transition-state theory on PBEsol with r2SCAN+rVV10's prefactor gives a single Bi atom adsorbed at a close-packed step of Cu(100) (remark: the same calculation in r2SCAN+rVV10 missed its lab check on barriers) a hopping rate per path for step descent at 25 °C of 1.1e-06 s⁻¹, a hopping rate per path for step descent at 100 °C of 0.0051 s⁻¹, a hopping rate per path for step descent at 250 °C of 75 s⁻¹ and a hopping rate per path for step descent at 400 °C of 15000 s⁻¹. r2SCAN on HSE06 geometries gives a nitrogen dopant on an oxygen site paired with a nitrogen dopant on an oxygen site (NO–NO) in GaInO<sub>4</sub>Zn (space group #10) (Ga and Zn ordered in rows, charge -1, spin 1/2, on the O site with 2 Ga and 2 Zn at a mean 2.03 Å and the O site with 2 Ga and 2 Zn at a mean 2.03 Å, about C1 symmetry, nucleus: N with 2 Ga at 1.91 to 1.94 Å and 1 Zn at 1.98 Å, part of the defect and with the most spin) (remark: in a test radical the isotropic part was over 25% off the all-electron value) an a<sub>iso</sub>(¹⁴N) of 57.5 MHz and a dipolar hyperfine coupling T of ¹⁴N (A∥ = A<sub>iso</sub> + 2T) of 38.0 MHz. LAK on r2SCAN geometries gives a Ga atom (bonded to 6 O; 3.15 Å from the defect) at interstitial H (charge -1; as H on metal; nearest metals In at 1.7 Å, In at 2.3 Å, Ga at 3.0 Å, In at 3.1 Å and Ga at 3.1 Å) in a-InGaO (In:Ga = 1:2) (remark: such values missed their lab check; a learned potential made the glass; usually not the lowest form at this charge) a nuclear quadrupole coupling constant C_Q of ⁷¹Ga of 23.6 MHz. PBE0-D4//rev-vdW-DF2 gives gaseous Al2(C8H15N2)2(Et)4 in the saturated vapor over solid Al2(C8H15N2)2(Et)4 (C8H15N2 has SMILES CCC(C)N=C1CCC[N-]1) (molecular crystal, space group P21/c, 2 formula units per primitive cell) (remark: the same calculation in rev-vdW-DF2 missed its lab check on differences between like compounds; melting and decomposition are ignored; this method overstates metal-organics' vapor pressures, on average over tenfold) a mol. frac. at temp. where VP is 1 Torr of 0.0062. r2SCAN meta-GGA gives an O atom (bonded to 3 Ga; 2.78 Å from the defect) at an O vacancy holding one H (charge +1; as H on metal; the missing O was bonded to 2 In and 2 Ga; nearest metals Ga at 1.8 Å, Ga at 2.6 Å, In at 2.7 Å, Ga at 3.5 Å and Ga at 3.5 Å) in a-InGaO (In:Ga = 2:1) (remark: not checked against measurements; a learned potential made the glass; includes a lasting rearrangement of the glass; without the cell's charged background, about 0.2 eV higher per unit of positive charge; with the core hole its sign may differ) an initial-state chemical shift of the O 1s binding energy from its mean in the defect-free film of 0.72 eV and an O 1s binding energy shift without final-state effects, relative to the same atom in the absence of the defect of -0.17 eV. G0W0@ωB97X-D3(BJ)//ωB97X-D3(BJ) gives gaseous NH2Br (name: bromoamine) a binding energy of occupied level 1, counted from the highest, with levels of like energy grouped of 10.0 eV, a binding energy of occupied level 2, counted from the highest, with levels of like energy grouped of 11.0 eV, a binding energy of occupied level 3, counted from the highest, with levels of like energy grouped of 12.8 eV, a binding energy of occupied level 4, counted from the highest, with levels of like energy grouped of 15.0 eV and a binding energy of occupied level 5, counted from the highest, with levels of like energy grouped of 17.6 eV. r2SCAN+rVV10 gives the reaction Si-N + HBr → Si-Br + H-N of one molecule with one Si-N bond in Si<sub>40</sub>O<sub>40</sub>N<sub>18</sub>C<sub>10</sub>H<sub>14</sub> model of amorphous SiOCN with 11 at.% hydrogen (at one 1.74 Å bond picked as typical, with the attacked Si bonded to 3 O and 1 N, and the leaving N to 1 H and 2 Si at angles of 107° and 139° to the bond, with the molecule beside it, before it reacts) (remark: the glass is a bond-switching model) a net Bader charge of the silicon atom under attack of 3.22 e, a Bader charge on the leaving N atom of -1.96 e, a Bader charge of the molecule-derived Br of -0.24 e and an atoms-in-molecules (AIM) net charge of the transferred hydrogen of 0.25 e. r2SCAN meta-GGA gives a Ga atom (bonded to 5 O; to 4 O without the defect; 2.56 Å from the defect) at interstitial H (charge -1; as a hydroxyl; nearest metals Ga at 2.5 Å, Ga at 2.6 Å, Ga at 3.1 Å, Ga at 3.1 Å and Ga at 3.2 Å) in glassy Ga<sub>2</sub>O<sub>3</sub> (remark: such values missed their lab check; a learned potential made the glass; metals trap two of the electrons; includes a lasting rearrangement of the glass) a nuclear quadrupole coupling constant C_Q of ⁷¹Ga of -16.5 MHz and a η<sub>Q</sub> of 0.63.